Q: What does ωB97M-V without VV10//ωB97X-D3(BJ) give for gaseous GeMe3(OSiH3) (name: trimethyl(siloxy)germane)?
A: The dipole moment is 2.15 D.

Q: What does PBE0-D3(BJ) give for gaseous GaH2(NEt2)?
A: The dipole moment is 0.86 D, the HOMO energy is -6.33 eV, the calculated HOMO-LUMO gap is 5.45 eV, the zero-point energy is 401.1 kJ/mol, the standard entropy at 298 K is 388 J/(mol K) and the harmonic wavenumber of the strongest infrared band is 2004 cm-1.

Task: estimate the ωB97X-D3(BJ) result for gaseous IrH(EtCp)Cl.
Answer: dipole moment 5.86 D

Q: What does scalar-relativistic r2SCAN give for a pair of neutral Co and As atoms in vacuum (lowest electronic state found, positive if the As end is positive)?
A: The dipole moment (0.6 Å apart) is 2.10 D, the dipole moment (0.7 Å apart) is 0.95 D, the dipole moment (0.8 Å apart) is -1.33 D, the dipole moment (0.9 Å apart) is -0.83 D, the dipole moment (1 Å apart) is -0.41 D and the dipole moment (1.1 Å apart) is 1.14 D.

Task: estimate the ωB97X-D3(BJ) result for gaseous RhH(CH2CHCH2)I(CO)2.
Answer: dipole moment 5.36 D

Q: What does ωB97M-V without VV10//ωB97X-D3(BJ) give for gaseous Sn(NEtMe)2 (name: bis(ethylmethylamido)tin)?
A: The dipole moment is 0.26 D.

Task: estimate the PBE0-D3(BJ) result for gaseous Nb(NtBu)(OH)3.
Answer: dipole moment 3.31 D, HOMO energy -7.43 eV, calculated HOMO-LUMO gap 6.88 eV, zero-point energy 436.5 kJ/mol, standard entropy at 298 K 460 J/(mol K) and harmonic wavenumber of the strongest infrared band 3949 cm-1

Q: What does PBE0-D3(BJ) give for gaseous Hf(OMe)3(OtBu)?
A: The dipole moment is 0.26 D, the HOMO energy is -7.46 eV, the calculated HOMO-LUMO gap is 7.15 eV, the zero-point energy is 653.6 kJ/mol, the standard entropy at 298 K is 614 J/(mol K) and the harmonic wavenumber of the strongest infrared band is 1230 cm-1.

Task: estimate the scalar-relativistic r2SCAN result for a pair of neutral Al and Ge atoms in vacuum (lowest electronic state found, positive if the Ge end is positive).
Answer: dipole moment (0.5 Å apart) 0.72 D, dipole moment (0.6 Å apart) -1.28 D, dipole moment (0.7 Å apart) -0.37 D, dipole moment (0.8 Å apart) -0.48 D, dipole moment (0.9 Å apart) -0.68 D and dipole moment (1 Å apart) -0.86 D

Task: estimate the PBE0-D3(BJ) result for gaseous WF3Cl3.
Answer: dipole moment 0.82 D, HOMO energy -9.60 eV, calculated HOMO-LUMO gap 4.43 eV, zero-point energy 29.6 kJ/mol, standard entropy at 298 K 405 J/(mol K) and harmonic wavenumber of the strongest infrared band 694 cm-1

Q: What does ωB97M-V without VV10//ωB97X-D3(BJ) give for gaseous MoF5(OH) (name: pentafluoro(hydroxo)molybdenum)?
A: The dipole moment is 3.13 D.

Q: What does PBE0-D3(BJ) give for gaseous Hf(OMe)4(NMe3)?
A: The dipole moment is 1.25 D, the HOMO energy is -7.15 eV, the calculated HOMO-LUMO gap is 6.89 eV, the zero-point energy is 756.6 kJ/mol, the standard entropy at 298 K is 650 J/(mol K) and the harmonic wavenumber of the strongest infrared band is 1193 cm-1.

Q: What does PBE0-D3(BJ) give for gaseous [AlMe2(OiPr)]2?
A: The dipole moment is 0.08 D, the HOMO energy is -6.90 eV, the calculated HOMO-LUMO gap is 6.58 eV, the zero-point energy is 898.6 kJ/mol, the standard entropy at 298 K is 652 J/(mol K) and the harmonic wavenumber of the strongest infrared band is 716 cm-1.

Task: estimate the rev-vdW-DF2 result for gaseous Cu(thd)2 (from the crystal with space group P21/c, 2 formula units per primitive cell).
Answer: dipole moment 0.18 D, lowest harmonic wavenumber 5 cm-1 and mean Cu-O bond length 1.922 Å

Task: estimate the scalar-relativistic r2SCAN result for a pair of neutral Na and W atoms in vacuum (lowest electronic state found, positive if the W end is positive).
Answer: dipole moment (0.25 Å apart) 0.72 D, dipole moment (0.3 Å apart) 1.44 D, dipole moment (0.35 Å apart) 1.20 D, dipole moment (0.4 Å apart) 0.94 D, dipole moment (0.45 Å apart) 0.34 D and dipole moment (0.5 Å apart) -0.53 D

Q: What does rev-vdW-DF2 give for gaseous Zr(C5H5)2(CH6B)2 (CH6B has SMILES [BH3-]C) (from the crystal with space group Pna21, 4 formula units per primitive cell)?
A: The dipole moment is 4.93 D, the mean Zr-C bond length is 2.529 Å and the mean Zr-B bond length is 2.580 Å.

Task: estimate the scalar-relativistic r2SCAN result for a pair of neutral C and N atoms in vacuum (lowest electronic state found, positive if the N end is positive).
Answer: dipole moment (0.25 Å apart) -0.75 D, dipole moment (0.3 Å apart) -1.07 D, dipole moment (0.35 Å apart) -1.38 D, dipole moment (0.4 Å apart) -1.56 D, dipole moment (0.45 Å apart) -0.17 D and dipole moment (0.5 Å apart) 0.88 D

Task: estimate the scalar-relativistic r2SCAN result for a pair of neutral Fe and Pt atoms in vacuum (lowest electronic state found, positive if the Pt end is positive).
Answer: dipole moment (0.3 Å apart) -0.76 D, dipole moment (0.35 Å apart) -1.95 D, dipole moment (0.4 Å apart) -0.12 D, dipole moment (0.45 Å apart) 1.00 D, dipole moment (0.5 Å apart) 3.22 D and dipole moment (0.6 Å apart) 0.06 D

Task: estimate the ωB97M-V without VV10//ωB97X-D3(BJ) result for gaseous NH (name: imidogen).
Answer: dipole moment 1.54 D

Q: What does PBE0-D3(BJ) give for gaseous CoCp(vtms)(CO) (vtms: vinyltrimethylsilane)?
A: The dipole moment is 1.76 D, the HOMO energy is -5.85 eV, the calculated HOMO-LUMO gap is 5.13 eV, the zero-point energy is 655.0 kJ/mol, the standard entropy at 298 K is 548 J/(mol K) and the harmonic wavenumber of the strongest infrared band is 2087 cm-1.

Task: estimate the scalar-relativistic r2SCAN result for a pair of neutral Cl and Bi atoms in vacuum (lowest electronic state found, positive if the Bi end is positive).
Answer: dipole moment (0.3 Å apart) 3.83 D, dipole moment (0.35 Å apart) 4.43 D, dipole moment (0.4 Å apart) 4.31 D, dipole moment (0.45 Å apart) 2.17 D, dipole moment (0.5 Å apart) -1.69 D and dipole moment (0.6 Å apart) -3.08 D

Q: What does PBE0-D3(BJ) give for gaseous [Cu(iPr-amd)]2 (iPr-amd: N,N'-diisopropylacetamidinato)?
A: The dipole moment is 0.00 D, the HOMO energy is -4.89 eV, the calculated HOMO-LUMO gap is 4.64 eV, the zero-point energy is 1290.7 kJ/mol, the standard entropy at 298 K is 754 J/(mol K) and the harmonic wavenumber of the strongest infrared band is 1601 cm-1.

Q: What does ωB97M-V without VV10//ωB97X-D3(BJ) give for gaseous VO2F (name: fluorodioxovanadium)?
A: The dipole moment is 2.18 D.

Q: What does ωB97M-V without VV10//ωB97X-D3(BJ) give for gaseous Ni(CO)2(SMe2) (name: dicarbonyl(dimethyl sulfide)nickel)?
A: The dipole moment is 4.44 D.